Computed values

monoclinic Nb₄Zr in C2/m, no. 12
functional: r2SCAN meta-GGA
remark: metallic, and in good metals electrons carry most of the heat
Pugh's ductility index (B/G): 9.68
longitudinal sound velocity v_L: 4.55 km/s
S-wave velocity V_S: 1.37 km/s
mean sound speed: 1.56 km/s
Debye temperature θ_D: 175 K
minimum phonon thermal conductivity: 0.57 W/m·K

tetragonal AuO₄Pd₂ in I4₁/a, no. 88
functional: r2SCAN meta-GGA
remark: metallic, and in good metals electrons carry most of the heat
Pugh's ductility index (B/G): 2.60
longitudinal sound velocity v_L: 4.94 km/s
S-wave velocity V_S: 2.49 km/s
mean sound speed: 2.79 km/s
Debye temperature θ_D: 362 K
minimum phonon thermal conductivity: 1.0 W/m·K

rhombohedral BiSn₃Te₄Y₈ in R3̄m, no. 166
functional: r2SCAN+rVV10
remark: metallic, and in good metals electrons carry most of the heat
Pugh's ductility index (B/G): 1.61
longitudinal sound velocity v_L: 4.19 km/s
S-wave velocity V_S: 2.44 km/s
mean sound speed: 2.71 km/s
Debye temperature θ_D: 260 K
minimum phonon thermal conductivity: 0.52 W/m·K

HfCoIrGa in F-43m
functional: r2SCAN meta-GGA
remark: metallic, and in good metals electrons carry most of the heat
Pugh's ductility index (B/G): 2.64
longitudinal sound velocity v_L: 4.63 km/s
S-wave velocity V_S: 2.32 km/s
mean sound speed: 2.61 km/s
Debye temperature θ_D: 316 K
minimum phonon thermal conductivity: 0.85 W/m·K

monoclinic BrF₂Tl₃ in P2₁/m, no. 11
functional: r2SCAN+rVV10
Pugh's ductility index (B/G): 3.45
longitudinal sound velocity v_L: 1.83 km/s
S-wave velocity V_S: 0.84 km/s
mean sound speed: 0.94 km/s
Debye temperature θ_D: 95 K
minimum phonon thermal conductivity: 0.22 W/m·K

cubic AlCu₂Mg in Fm3̄m, no. 225
functional: r2SCAN meta-GGA
remark: metallic, and in good metals electrons carry most of the heat
Pugh's ductility index (B/G): 1.90
longitudinal sound velocity v_L: 5.81 km/s
S-wave velocity V_S: 3.23 km/s
mean sound speed: 3.60 km/s
Debye temperature θ_D: 446 K
minimum phonon thermal conductivity: 1.2 W/m·K

monoclinic Nb₂SnTe₄ in P2₁/c, no. 14
functional: r2SCAN+rVV10
Pugh's ductility index (B/G): 1.62
longitudinal sound velocity v_L: 3.15 km/s
S-wave velocity V_S: 1.83 km/s
mean sound speed: 2.03 km/s
Debye temperature θ_D: 199 K
minimum phonon thermal conductivity: 0.41 W/m·K

monoclinic AlLa₂Mg₃Pd₂ in Cm, no. 8
functional: r2SCAN meta-GGA
remark: metallic, and in good metals electrons carry most of the heat
Pugh's ductility index (B/G): 2.10
longitudinal sound velocity v_L: 4.33 km/s
S-wave velocity V_S: 2.34 km/s
mean sound speed: 2.61 km/s
Debye temperature θ_D: 274 K
minimum phonon thermal conductivity: 0.62 W/m·K

ScPt2Ge in Cmcm
functional: r2SCAN meta-GGA
remark: metallic, and in good metals electrons carry most of the heat
Pugh's ductility index (B/G): 2.74
longitudinal sound velocity v_L: 4.48 km/s
S-wave velocity V_S: 2.22 km/s
mean sound speed: 2.49 km/s
Debye temperature θ_D: 290 K
minimum phonon thermal conductivity: 0.76 W/m·K

orthorhombic AgAu₂InY₃Zn₂ in Amm2, no. 38
functional: r2SCAN meta-GGA
remark: metallic, and in good metals electrons carry most of the heat
Pugh's ductility index (B/G): 2.76
longitudinal sound velocity v_L: 3.87 km/s
S-wave velocity V_S: 1.91 km/s
mean sound speed: 2.15 km/s
Debye temperature θ_D: 231 K
minimum phonon thermal conductivity: 0.56 W/m·K

Ta3WIr4 in Pmmm
functional: r2SCAN meta-GGA
remark: metallic, and in good metals electrons carry most of the heat
Pugh's ductility index (B/G): 2.21
longitudinal sound velocity v_L: 4.98 km/s
S-wave velocity V_S: 2.64 km/s
mean sound speed: 2.95 km/s
Debye temperature θ_D: 352 K
minimum phonon thermal conductivity: 0.91 W/m·K

tetragonal AgIn₄Sr₅ in P4/mmm, no. 123
functional: r2SCAN meta-GGA
remark: metallic, and in good metals electrons carry most of the heat
Pugh's ductility index (B/G): 1.69
longitudinal sound velocity v_L: 3.29 km/s
S-wave velocity V_S: 1.89 km/s
mean sound speed: 2.10 km/s
Debye temperature θ_D: 195 K
minimum phonon thermal conductivity: 0.38 W/m·K